Within DFT (r2SCAN), cleavage through a sheet of interstitial Li in the (111) plane of cubic Si in Fd-3m (1.95 Li per nm² or 1 per 4 primitive cells of the plane, neutral cell, cut between atomic planes 2.36 Å apart, with Li on the relaxed surface after cleaving) is found to have a QTAIM atomic charge q(Li) of 0.89 e, a closest Li-Si contact of 2.574 Å, a Li height above the topmost host atom of 1.70 Å and a μ(Li) of 0.00 μB.

Tricarbonyl(trimethylenemethane)ruthenium adsorbed on a full inhibitor layer of 1,3-dimethylimidazol-2-ylidene (bound by IMe → C5H7N2* + ½ H2; 3.8 per nm²), less one molecule per cell, on clean Ru(0001) surface (1.57 nm² cell, gas at 10 Pa) was studied in transition-state theory on rev-vdW-DF2//r2SCAN+rVV10 (remark: not checked against measurements; the adsorbed precursor has a lower state, perhaps behind a barrier; with estimated vibrations), where its log10 of the equilibrium fractional coverage by the intact molecule at 250 °C, ignoring reactions equals -7.7.

Within harmonic transition-state theory on optB88-vdW//rev-vdW-DF2, the reaction HCOOH* → CHOH* + O* on Rh(111) precovered with 6.0 Cl per nm² (1.01 nm² cell) (remark: the same calculation in rev-vdW-DF2 missed its lab check on clean surfaces' barriers) is found to have a base-10 logarithm of the forward reaction rate constant in s⁻¹ at 200 °C of -4.2, a base-10 logarithm of the forward reaction rate constant in s⁻¹ at 300 °C of -1.4, a base-10 logarithm of the forward reaction rate constant in s⁻¹ at 400 °C of 0.6, a base-10 logarithm of the per-site reverse rate constant in s⁻¹ at 300 °C and unit coverages of 5.8 and a log10 of the reactive uptake coefficient at 300 °C, excluding site blocking by the layer of -11.7.

The reaction Si-N + NH3 → Si-NH2 + H-N of one molecule with one Si-N bond in amorphous Si₃N₄ network (at one 1.8 Å bond picked for a low transition state, with the attacked Si bonded to 4 N, and the leaving N to 3 Si at angles of 114° and 115° to the bond) was studied in r2SCAN+rVV10 (remark: a learned potential made the glass), where its calculated E_LUMO − E_HOMO at Γ for the starting cell without the molecule equals 3.24 eV and its calculated Eg(Γ) of the cell in the reactant complex equals 3.33 eV.

Ta(NH₂)I(ads) → Ta(NH)I(ads) + H(ads) on ε-TaN(10-11) (N termination) was studied in rev-vdW-DF2 (remark: this method puts whole depositions too far uphill), where its reaction energy for separately adsorbed reactants and products equals -1.01 eV.

H₃PO₄-assisted hydrolysis of the Si–N bond in the SiCN cluster model Si(NH₂)₃-N(CH₃)₂ in aqueous solution (3 further explicit waters, etchant at 1 mol/L, associative path) was studied in ωB97M-V/SMD//B3LYP-D4 (remark: this method missed its lab check), where its electronic complexation energy (reactant complex minus separated reactants) equals -106.7 kJ mol⁻¹, its electronic energy ΔE of transition state 1 (hydrogen transfer and Si–O bond formation) referenced to the free reactants equals -83.8 kJ mol⁻¹, its electronic energy of intermediate 1 (adduct) referenced to the infinitely separated reactants equals -183.4 kJ mol⁻¹, its ΔE_elec of transition state TS2 (2-fold H transfer) vs. separated reactants equals -147.5 kJ mol⁻¹, its electronic energy change on forming the second intermediate (an adduct) from the isolated reactants equals -173.1 kJ mol⁻¹ and its electronic energy of the third transition state relative to the separated reactants (Si-O forms and H transfer) equals -135.5 kJ/mol.

SiH₂(ads) → SiH(ads) + H(ads) on the Ni(111) surface was studied in optB88-vdW//rev-vdW-DF2 (remark: not checked against measurements), where its reaction energy for separately adsorbed reactants and products equals -0.32 eV.

Within RPBE//rev-vdW-DF2, the reaction Ni(Cp)* → Ni* + (Cp)* on Al/Ni-terminated NiAl(110) precovered with 2.1 I per nm² (0.94 nm² cell) (remark: this method puts whole depositions too far uphill) is found to have a reaction energy for separately adsorbed reactants and products of 1.43 eV.

Within DFT-LDA, Er-doped rutile TiO₂ with 2 Er replacing Ti and 1 O vacancy per 12 formula units (lowest arrangement found, stress-free, space group P1, the ideal rutile cell's axes a ≤ b, single domain at 0 K and fixed strain) (remark: the same calculation in r2SCAN+rVV10 missed its lab check; the rutile cell can't hold a distortion that may lower it; functionals disagree on whether it's polar; the cell is polar, so this may be a frozen ferroelectric's response; undoped rutile TiO2 comes out much too soft) is found to have a b-axis large-signal dielectric constant κ for a ±1 MV/cm field swing of 44.8, an induced polarization along b at 1 MV/cm (stiffer sense) of 3.87 μC cm⁻², a dielectric energy density at 1 MV/cm applied in the less easily polarised sense of the b axis of 1.93 J/cm³, an induced polarization ΔP at E = 1 MV/cm in the more polarizable sense of b of 3.89 μC cm⁻² and an ESD at 1 MV/cm along b (softer bias polarity) of 1.94 J/cm³.

Within PBEsol on r2SCAN+rVV10 geometries, a vacuum-separated Hf₀.₅Zr₀.₅O₂ (001) slab containing 5 cation planes and constructed from the tetragonal structure (space group P42/nmc) (indexed on a 3.6 × 3.6 × 5.2 Å cell, Hf and Zr in alternate planes, bare) (remark: not checked against measurements) is found to have a specific surface energy (mean of both faces) of 1.39 J/m^2, a ΔE vs. bulk monoclinic (P21/c) of 550.4 meV per cation, a ΔE_bulk of the parent phase relative to the m-phase (P21/c) of 106.7 meV per cation and a magnitude of the vacuum potential step across the slab of 0.01 eV.

Within RPBE ΔSCF on r2SCAN+rVV10 geometries, an N atom (bonded to N and C, and to 2 Mo of the surface) of intact adsorbed benzotriazole on Mo(110), with half a layer of O in threefold hollows (2×1) (coverage 0.89 per nm²) (remark: not checked against measurements) is found to have a core-level N 1s binding-energy shift (relative to N bonded to N and C in gaseous benzotriazole, after adding the adsorbate-free surface's work function) of -0.50 eV.

Si_In–Ge_In in c-In₂O₃ (charge +2, on the In site with 6 O at 2.13 to 2.23 Å) was studied in DFT (r2SCAN) (remark: such values missed their lab check, which had only other elements), where its initial-state In 3d core-level binding energy shift relative to the pristine crystal for an atom 2.9 Å from the defect center equals 1.03 eV, its initial-state In 3d core-level binding energy shift relative to the pristine crystal for an atom 3.9 Å from the defect center equals 0.69 eV, its initial-state chemical shift of the In 3d binding energy with respect to the defect-free host, averaged over 2 atoms located 4.2 Å from the center of the defect equals 0.92 eV, its initial-state In 3d core-level binding energy shift relative to the pristine crystal for an atom 4.5 Å from the defect center equals 0.54 eV and its initial-state In 3d core-level binding energy shift relative to the pristine crystal for an atom 5.2 Å from the defect center equals 0.30 eV.

Within DFT (r2SCAN), a Zn atom (bonded to 4 O; 3.52 Å from the defect) at an O vacancy (charge +2; the missing O was bonded to 1 In, 1 Ga and 2 Zn; nearest metals Zn at 2.1 Å, Zn at 2.2 Å, In at 2.4 Å, Ga at 2.5 Å and In at 3.0 Å) in amorphous In-Ga-Zn oxide (In:Ga:Zn = 2:1:3) (remark: not checked against measurements; a learned potential made the glass; without the cell's charged background, about 0.2 eV higher per unit of positive charge; with the core hole its sign may differ) is found to have a Zn 1s binding energy shift in the initial-state approximation, relative to the Zn mean in the pristine film of 0.15 eV and a ΔEB(Zn 1s, initial state) with respect to the same site in the defect-free cell of 0.17 eV.

Within r2SCAN-D4//ωB97X-D3(BJ), the gas-phase dissociative electron attachment e⁻ + Ir(hfac)(C2H4)2 → Ir(C2H4)2 + hfac⁻ (hfac: hexafluoroacetylacetonato) (remark: not checked against measurements) is found to have a thermochemical threshold at 0 K of 0.12 eV.

The Ti_Ga defect in GaN (in its lowest form at each charge) was studied in hybrid DFT (HSE06) (remark: not checked against measurements), where its (1+/0) charge transition level above the VBM equals 2.96 eV, its pressure coefficient of the (+1/0) charge transition level with respect to the valence band edge equals 10 meV/GPa and its pressure dependence of the (+1/0) level depth below EC, d(EC − ET)/dP equals 28 meV/GPa.

Vanadium replacing Ni in cubic NiSi₂ in Fm-3m was studied in DFT (r2SCAN) (remark: not checked against measurements), where its one third of the trace of the isotropic elastic dipole tensor, Tr(P)/3 (positive if the defect expands the lattice) equals 5.2 eV.